Q: What does hybrid DFT (HSE06) give for Mn on the Hf site in baddeleyite-type HfO2 (lowest-energy structure taken separately for each charge) (remark: the supercell may bias an open shell's anisotropy; not checked against measurements)?
A: The minimum principal component of the elastic dipole tensor, charge state -2, Fermi level at the valence band maximum (positive for expansion) is 1.6 eV, the median eigenvalue of P_ij for q = -2 and E_F = E_v (positive = lattice expansion) is 2.9 eV and the maximum eigenvalue of the elastic dipole tensor P_ij for q = -2 and E_F = E_VBM (positive = expansive) is 10.9 eV.